Simulation summary

With DFT-r2SCAN, we obtain for arsenic incorporated on the copper sublattice (site 2 of 2) in orthorhombic barium copper oxide BaCu3O4 (space group Cmmm) (substitution level 1/12) a lattice parameter along the a axis of 5.498 angstrom, a unit-cell parameter b of 11.02 angstrom, a unit-cell parameter c of 3.964 angstrom, a ⟨d⟩ from the doped site to its 4 NNs of 1.921 angstrom and a lattice volume change on a per-atom basis of 0.490 %. With LAK, we obtain for cubic rhodium tin antimonide Rh6SnSb (space group Fm-3m) a N(E) within ~0.4 eV of EF of 0.810 states/eV per atom. With PET-OMAD-S+D3(BJ) (machine-learned potential), we obtain for a neutral vacancy on the cadmium sublattice (site 2 of 4) in monoclinic ordered Cd0.8Zn0.2S0.8Te0.2 (space group Cm) (30-atom supercell, referenced to the pure elements) a defect formation energy of 1.1 eV. With DFT-PBEsol, we obtain for W3Te4 (space group R-3) (remark: without LO-TO splitting) a highest phonon wavenumber at q = 0 (without LO–TO splitting) of 220 1/cm. Calculations on the (110) surface of TaCu2Al (space group P4/mmm) (10.1 Å film) with DFT-HSE06 yield a N(E) within ~0.2 eV of EF of 0.426 states/eV per atom. Calculations on tetragonal silver arsenide Ag8As (space group I4/mmm) with DFT-r2SCAN yield a lattice parameter along the a axis of 8.708 angstrom and a unit-cell parameter c of 4.147 angstrom. With r2SCAN+rVV10, we obtain for a monoclinic Li3SbNi2O6(010) slab (space group C2/m) (film thickness 13.4 Å) a magnetization M of 0.3 μB per atom. With ωB97X, we obtain for Li4Hf3TiRh4Pb4 (space group P-43m) a median energy of optical transitions of 7.851 eV. With DFT-r2SCAN, we obtain for tungsten incorporated on the indium sublattice in antiperovskite Sc3InN (space group Pm-3m) (substitution level 1/8) a N(E) within ~0.4 eV of EF of 0.443 states/eV per atom. With DFT-r2SCAN, we obtain for monoclinic Ga4N2PAs (space group Cm) a lattice parameter along the a axis of 13.34 angstrom, a unit-cell parameter b of 3.540 angstrom, a unit-cell parameter c of 6.163 angstrom, a ρ of 5.311 g/cm^3, an average nearest-neighbor distance of 2.078 angstrom and a conventional-cell β of 117.5 degrees. Calculations on tetragonal titanium platinum germanide Ti2PtGe2 (space group P4/mbm) with DFT-r2SCAN yield a ρ of 9.217 g/cm^3, an average nearest-neighbor distance of 2.519 angstrom, a lattice parameter along the a axis of 6.409 angstrom, a unit-cell parameter c of 3.825 angstrom and an average distance from Ge to its 9 nearest neighbors of 2.623 angstrom. With DFT-r2SCAN, we obtain for a monoclinic ordered InP0.5Sb0.5(010) slab (space group Cm) (film thickness 4.4 Å) an EA of 3.5 eV.